- Cu<sub>7</sub>O<sub>32</sub>PbW<sub>8</sub> (P1, #1): r²SCAN+U formation enthalpy -1.8 eV atom⁻¹
- NaGaSb2 (P42/mnm): r²SCAN+rVV10 formation enthalpy -0.2 eV atom⁻¹
- Al<sub>10</sub>BeGeO<sub>24</sub>Zn<sub>6</sub> (C2, #5): r2SCAN formation enthalpy -2.7 eV atom⁻¹
- Zr3Ni6Al2 (Im-3m): r2SCAN formation enthalpy -0.6 eV atom⁻¹
- LiPr2SbO6 (P21/c): r2SCAN formation enthalpy -2.8 eV atom⁻¹
- O<sub>7</sub>Sb<sub>2</sub>Zr (C2/c, #15): r2SCAN formation enthalpy -2.1 eV atom⁻¹
- Ba3Si6O9N4 (P3): r2SCAN formation enthalpy -2.6 eV atom⁻¹
- Cd<sub>11</sub>Hg<sub>6</sub>PbS<sub>12</sub>Se<sub>6</sub> (P1, #1): r²SCAN+rVV10 formation enthalpy -0.6 eV atom⁻¹
- CoGeTa (F-43m, #216): r2SCAN formation enthalpy -0.5 eV atom⁻¹
- Ti2TaC2Sb2 (R-3m): r2SCAN formation enthalpy -0.7 eV atom⁻¹
- Sc7PbB12Bi (Pmm2): r²SCAN+rVV10 formation enthalpy -0.8 eV atom⁻¹
- AgIn<sub>2</sub>PdTe<sub>4</sub> (I-42m, #121): r²SCAN+rVV10 formation enthalpy -0.3 eV atom⁻¹
- Mg3Ga10Ge3P16 (P-43n): r2SCAN formation enthalpy -0.5 eV atom⁻¹
- Ge<sub>2</sub>Mg<sub>3</sub>Se<sub>2</sub> (R-3m, #166): r²SCAN+rVV10 formation enthalpy -0.7 eV atom⁻¹
- Ag2FeCrSe4 (R3m): r2SCAN formation enthalpy -0.4 eV atom⁻¹
- BBr<sub>9</sub>Cl<sub>6</sub>Cs<sub>3</sub>F<sub>4</sub>GaRb<sub>12</sub> (R3m, #160): r²SCAN+rVV10 formation enthalpy -2.2 eV atom⁻¹